Computed values

formula & symmetry & case & theory & remark & result \\
\hline
rhombohedral CaIr3O8Sr & No. 160 & - & GGA-PBE & doubtful: the average over energy may be far from the value at the Fermi level itself, and can even change the other way & density of states within about 0.4 eV of the Fermi level 0.469 states/eV per atom \\
hexagonal BC3Ir6LuY & No. 187 & - & RPBE & - & density of states within about 0.4 eV of the Fermi level 0.392 states/eV per atom \\
rhombohedral HfSi2Ta & No. 166 & - & GGA-PBE & - & density of states within about 0.4 eV of the Fermi level 0.470 states/eV per atom \\
monoclinic ordered Hf0.25Ti0.75N & No. 12 & oxygen-on-nitrogen substitution (next to 2 Hf and 4 Ti), 6.25% O & GGA-PBEsol & - & density of states within about 0.4 eV of the Fermi level 0.398 states/eV per atom \\
Ta2HfC3 & I4/mmm & - & GGA-PBE & doubtful & density of states within about 0.4 eV of the Fermi level 0.288 states/eV per atom \\
cubic Mo6NiRu & No. 200 & - & BLYP & - & density of states within about 0.4 eV of the Fermi level 1.124 states/eV per atom \\
orthorhombic Al4Tb & No. 74 & - & r²SCAN & doubtful & density of states within about 0.4 eV of the Fermi level 0.764 states/eV per atom; spin polarisation near the Fermi level -64.68 % \\
orthorhombic O5RuW & No. 38 & under +0.75% of biaxial strain in the (100) plane (on the ordered crystal's own axes) & GGA-PBEsol & doubtful: the average over energy may be far from the value at the Fermi level itself, and can even change the other way & density of states within about 0.4 eV of the Fermi level 0.254 states/eV per atom \\
cubic LiScSn & No. 216 & - & TPSS & - & density of states within about 0.4 eV of the Fermi level 0.225 states/eV per atom \\
Si2CGe & P3m1 & Sn substituting for Ge, 1 in 9 & LDA & - & density of states within about 0.4 eV of the Fermi level 0.214 states/eV per atom \\
orthorhombic Ge4TiV & No. 22 & - & AM05 & - & density of states within about 0.4 eV of the Fermi level 0.477 states/eV per atom \\
orthorhombic H2ScTa & No. 47 & bismuth-on-scandium substitution, under -0.75% of biaxial strain in the (001) plane ({001} on the underlying tetragonal axes), 12.5% Bi & optB88-vdW & - & density of states within about 0.4 eV of the Fermi level 0.413 states/eV per atom \\
rhombohedral AlCInTe & No. 160 & neutral tellurium monovacancy, 28-atom cell & r²SCAN & - & density of states within about 0.4 eV of the Fermi level 0.174 states/eV per atom \\
monoclinic N5Nb2Ta2Ti & No. 12 & oxygen-on-nitrogen substitution (next to 2 Nb, 3 Ta and 1 Ti), 20% O & GGA-PBEsol & - & density of states within about 0.4 eV of the Fermi level 0.354 states/eV per atom \\
tetragonal Ga3Zr & No. 139 & scandium-on-zirconium substitution, 1 in 9 & GGA-PBEsol & - & density of states within about 0.4 eV of the Fermi level 0.313 states/eV per atom \\
orthorhombic NbS4W & No. 51 & - & rev-vdW-DF2 & doubtful & density of states within about 0.4 eV of the Fermi level 0.432 states/eV per atom \\